DFT results

Compound & System & Functional & Remark & Result \\
\hline
amorphous HfO$_2$ with 10.0 HBr nm⁻² adsorbed on the clean surface & 1.20 nm² supercell & r2SCAN+rVV10 & a rebuilt layer, which a real surface needn't reach; one patch of a glass that a learned potential made & mean Bader charge before the modification (lifted surface Hf bonded to 6 Br of the added atoms) 2.67 e; mean Bader charge after the modification (lifted surface Hf bonded to 6 Br of the added atoms) 2.31 e \\
initially bare Cu(110), after adsorbing 16.7 Br per nm² & 0.72 nm² cell & r2SCAN+rVV10 & a rebuilt layer, which a real surface needn't reach & mean Bader charge before the modification (lifted surface Cu bonded to 4 Br of the added atoms) 0.00 e; mean Bader charge after the modification (lifted surface Cu bonded to 4 Br of the added atoms) 0.70 e \\
initially clean amorphous InGaZnO$_4$ with 3.4 O atoms per nm² each replaced by 2 Cl & 1.16 nm² supercell & r2SCAN+rVV10 & a rebuilt layer, which a real surface needn't reach; one patch of a glass that a learned potential made & mean Bader charge before the modification (surface Zn bonded to 1 Cl of the added atoms) 1.29 e; mean Bader charge after the modification (surface Zn bonded to 1 Cl of the added atoms) 1.28 e; mean length of the intact back bonds to O before the modification (surface Zn bonded to 1 Cl of the added atoms) 1.949 Å; mean length of the intact back bonds to O after the modification (surface Zn bonded to 1 Cl of the added atoms) 1.973 Å \\